cubic CuIn₂ (space group Fm3̄m), uniaxial [001] strain of +1.6%, laterally clamped by PBEsol → density of states within about 0.2 eV of the Fermi level 0.344 states/eV per atom, mean Fermi velocity 12.62 10⁵ m/s, energy relative to the unstrained cell 2.009 meV/atom, uniaxial stress, positive in tension 1.911 GPa
rhombohedral MoNb₂Hf₂C₅ (space group R3̄m) by MACE-MPA-0 (machine-learned potential) → bulk modulus 301 GPa
GeIn₂Te₄, isolated sheet, biaxial in-plane strain ε = +0.75% by r²SCAN → work function 5.4 eV
Sc2Ti2O7 (space group C2/m), -0.75% biaxial strain in the (010) plane by PBE → computed band gap 3.7 eV
D022 Al₃Ti by PBEsol → lattice constant a 3.816 Å, lattice constant c 8.556 Å, density 3.434 g/cm³, mean distance to the nearest neighbour 2.698 Å, shortest distance from Ti to its first shell of neighbours 2.698 Å, longest distance from Ti to its first shell of neighbours 2.866 Å; vs experiment: a = 3.844, c = 8.596 Å (D0_22), density 3.4 g/cm³
anti-Ruddlesden-Popper Ca4Sb2O (space group I4/mmm) by HSE06 → computed band gap 1.6 eV
orthorhombic MoW₃Te₈ (space group Pmm2) by PBE (remark: doubtful: it includes the strain energy of another functional's geometry) → energy of formation 0.0 eV/atom
tetragonal Cu₂CaSrO₄ (space group P4/mmm) by LDA → density of states within about 0.2 eV of the Fermi level 0.179 states/eV per atom